First-principles data

monoclinic Cs1 H2 O3 P1 (P2$_{1}$/c, #14), (010) surface
functional: r²SCAN
VBM depth below vacuum: 6.3 eV

trigonal Al2 Ca2 Se5 (P$\bar{3}$m1, #164)
functional: r2SCAN+rVV10
modulus of rigidity: 20 GPa
Young modulus: 51 GPa

Cu2ZnSiS4 (Pmn21)
functional: r²SCAN
lattice contribution to the thermal conductivity at 300 K, maximized over direction (Boltzmann equation, r2SCAN functional): 8.58 W/(m·K)

rhombohedral Cd1 Ga4 S1 Sb4 (R3m, #160)
functional: HSE06
HSE06 BTE lattice thermal conductivity κ$_{L}$ in the best-conducting direction at 300 K: 13.03 W/(m·K)
Δκ$_{L}$/κ$_{L}$ from natural to isotopically pure composition (HSE06, 300 K): 1.6 %

SrY2O4 (Pnma)
functional: r²SCAN
lattice contribution to the thermal conductivity at 300 K, maximized over direction (Boltzmann equation, r2SCAN functional): 7.11 W/(m·K)

tetragonal ordered Mg$_{0.5}$Zn$_{0.5}$Te (P$\bar{4}$m2, #115)
functional: Boltzmann equation in r2SCAN+rVV10
fractional contribution of intermode tunnelling to κ$_{ph}$ at T = 300 K from the phonon Boltzmann equation in r2SCAN: 0.00 %
anisotropy factor κ$_{lat}$(max)/κ$_{lat}$(min) at T = 300 K from the BTE with the r2SCAN meta-GGA: 1.16
worst-direction phonon thermal conductivity k$_{ph}$ at 300 K (Boltzmann transport, r2SCAN): 10.71 W/(m·K)
mean fractional phonon linewidth at T = 300 K from r²SCAN Boltzmann transport calculations: 0.90 %
BTE-calculated mean phonon thermal conductivity κ$_{ph}$ at 300 K using the r²SCAN functional: 11.86 W/(m·K)

monoclinic C3 N4 Zr8 (C2/m, #12)
functional: phonons alone in r2SCAN, at 300 K
electron mean free path λ at 300 K (r2SCAN): 10.6 nm

orthorhombic Be2 Cd1 Se3 (Cmc2$_{1}$, #36), temperature: 300
functional: Boltzmann equation in r2SCAN+rVV10
BTE-calculated mean phonon thermal conductivity κ$_{ph}$ at 300 K using the r²SCAN functional: 11.10 W/(m·K)
worst-direction phonon thermal conductivity k$_{ph}$ at 300 K (Boltzmann transport, r2SCAN): 9.98 W/(m·K)
anisotropy factor κ$_{lat}$(max)/κ$_{lat}$(min) at T = 300 K from the BTE with the r2SCAN meta-GGA: 1.21
mean fractional phonon linewidth at T = 300 K from r²SCAN Boltzmann transport calculations: 0.70 %
fractional contribution of intermode tunnelling to κ$_{ph}$ at T = 300 K from the phonon Boltzmann equation in r2SCAN: 1.29 %

wurtzite LiBr
functional: Boltzmann equation in r2SCAN
mean fractional phonon linewidth at T = 300 K from r²SCAN Boltzmann transport calculations: 3.54 %

monoclinic Mg3 O6 W1 (P2$_{1}$/c, #14)
functional: MPB, on r2SCAN with the gap of HSE06
minimum center-to-center spacing of two waveguides at a wavelength of 450 nm: 696 nm

Zr5Co4Ni (P4/mmm)
functional: Meep, on r2SCAN
wire-grid polarisation extinction ratio for 365 nm light: 36.2 dB
WGP transmittance at 365 nm: 64 %

B20 RhSi, (201) surface
functional: PBEsol
vacuum work function: 4.9 eV

monoclinic Cu2 Si1 Te3 (Cc, #9)
functional: r²SCAN
lattice contribution to the thermal conductivity at 300 K, maximized over direction (Boltzmann equation, r2SCAN functional): 6.49 W/(m·K)
lattice contribution to the thermal conductivity at 300 K (directional average, single isotope per element, r2SCAN + BTE): 6.35 W/(m·K)
four-phonon scattering fraction for heat-carrying modes at 300 K from the Boltzmann transport equation with r2SCAN: 11.9 %
mean free path above which phonons carry half of the heat at 300 K (Boltzmann transport, r²SCAN): 123.4 nm
lattice thermal conductivity along the a axis at 300 K from the Boltzmann transport equation with r2SCAN: 6.45 W/(m·K)
BTE-calculated b-direction phonon thermal conductivity κ$_{ph}$ at 300 K in r2SCAN: 6.12 W/(m·K)

monoclinic Na5 O6 Re1 (C2/m, #12)
functional: HSE06
calculated direct band gap: 3.74 eV

orthorhombic Li1 N2 Nb1 (Pnma, #62), (011) surface
functional: r²SCAN
E$_{surf}$: 0.8 J/m²

RbIO3 (R3m), (11-23) surface
functional: r2SCAN+rVV10
remark: may be polar
E$_{surf}$: 0.5 J/m²

orthorhombic Al5 Fe6 Ga1 (Cmmm, #65)
functional: r²SCAN
maximum magnetic moment on an individual atom: 2.49 Bohr magnetons
J$_{s}$: 0.00 T
absolute spin polarisation at the Fermi level: 0.00 %
ferromagnetic stabilization energy relative to the lowest competing magnetic order: -121 meV per magnetic atom

orthorhombic C1 Hf3 Si1 (Cmcm, #63)
functional: r2SCAN, intrinsic part, bands filled at 300 K
SHC for spin along the spin-current direction (r2SCAN): 80 ħ/e S/cm
spin Hall conductivity (r2SCAN): -158 ħ/e S/cm

hexagonal Er1 H1 Se1 (P$\bar{6}$m2, #187)
functional: HSE06
remark: 4f levels left out
calculated band gap: 2.2 eV

monoclinic Ba1 Mo2 O14 P3 (Cc, #9)
functional: r2SCAN+U
modulus of rigidity: 39 GPa
Young modulus: 96 GPa

cubic Ge1 O4 Sr2 (Fd$\bar{3}$m, #227)
functional: HSE06 with independent particles
HSE06 Abbe number: 38.8
HSE06 high-frequency dielectric constant in the independent-particle approximation: 3.11
optical absorption coefficient at 193 nm (HSE06 bands): 7.59 per μm

CaAs2O6 (P-31m)
functional: PBEsol, with the gap widened to HSE06's
optical dielectric constant ε$_{∞}$ with the gap opened to match HSE06: 3.2
total (electronic + ionic) dielectric constant with the gap shifted to that of HSE06: 10.0

monoclinic Fe2 Mn5 (C2/c, #15)
functional: r²SCAN
calculated band gap: 0.0 eV

orthorhombic Ga1 In2 Na1 (Pnma, #62), (001) surface
functional: r2SCAN+rVV10
vacuum work function: 3.5 eV